Calculated properties

Calculations on Ga₂SbP (I-42d) (temperature: 300, mass of: P, mass: 70.0) with Boltzmann equation in the hybrid HSE06, with P's mass set to 70 yield a mean lattice thermal conductivity at 300 K by the Boltzmann equation in HSE06, with one element's mass changed of 22.80 W/(m K), a lattice thermal conductivity in its best direction at 300 K by the Boltzmann equation in HSE06, with one element's mass changed of 23.44 W/(m K), a lattice thermal conductivity in its worst direction at 300 K by the Boltzmann equation in HSE06, with one element's mass changed of 21.54 W/(m K), a ratio of the best direction's lattice thermal conductivity to the worst's at 300 K by the Boltzmann equation in HSE06, with one element's mass changed of 1.09, a mean lattice thermal conductivity with one isotope of each element at 300 K by the Boltzmann equation in HSE06, with one element's mass changed of 23.26 W/(m K) and a mean width of the phonons, as a share of their frequency, at 300 K by the Boltzmann equation in HSE06, with one element's mass changed of 0.40 %.
Calculations on the FeTiSbO₆ (100) surface (P4₂nm) with r2SCAN+U+rVV10 yield a surface energy of 1.43 J/m2.
Calculations on Bi₂OSe₂ (P4/nmm) with rev-vdW-DF2 yield a computed band gap of 0.79 eV.
With r2SCAN+U, we obtain for Ni₂V₂O₇ (P2₁/c) (remark: the magnetic order is undecided) a net magnetic moment of 0.00 μB/atom.
Calculations on Ca₃Ni₄Sn₄ (Immm) with DFT (r2SCAN) yield a bulk modulus of 79 GPa.
Calculations on Li₅Ni₃N₃ (P-62m) with DFT (r2SCAN) yield a phonon-limited resistivity at 300 K along the best direction in r2SCAN, with any correction for spin-orbit coupling of 0.96 μΩ cm.
Calculations on ScZr₂Si₂ (P4/mbm) with DFT (r2SCAN) yield a bulk modulus of 125 GPa.
With Boltzmann equation in r2SCAN+U, with Te's mass set to 79, we obtain for MnTeO3 (Pnma) (temperature: 300, mass of: Te, mass: 79.0) (remark: without scattering by spins) a mean lattice thermal conductivity at 300 K by the Boltzmann equation in r2SCAN+U, with one element's mass changed of 2.52 W/(m K), a lattice thermal conductivity in its best direction at 300 K by the Boltzmann equation in r2SCAN+U, with one element's mass changed of 2.83 W/(m K), a lattice thermal conductivity in its worst direction at 300 K by the Boltzmann equation in r2SCAN+U, with one element's mass changed of 2.29 W/(m K), a ratio of the best direction's lattice thermal conductivity to the worst's at 300 K by the Boltzmann equation in r2SCAN+U, with one element's mass changed of 1.23, a mean lattice thermal conductivity with one isotope of each element at 300 K by the Boltzmann equation in r2SCAN+U, with one element's mass changed of 2.53 W/(m K) and a lattice thermal conductivity along a at 300 K by the Boltzmann equation in r2SCAN+U, with one element's mass changed of 2.44 W/(m K).